Simulation summary

Calculations on a regular Si-Si bond with an added N atom near the SiO2/Si0.5Ge0.5(001) interface, Si0.5Ge0.5 strained to Si (1.6 Å into the Si0.5Ge0.5 from interface 1) with HSE (remark: one site in one model; the defect moves or rebonds away from this site; not checked against measurements) yield a passivation reaction energy (negative if exothermic) exchanging atoms with N2 molecules (Fermi level at mid-gap of Si0.5Ge0.5) of -1.31 eV and a passivation reaction energy (negative if exothermic) from NH3, releasing 3/2 H2 (Fermi level at mid-gap of Si0.5Ge0.5) of -0.20 eV.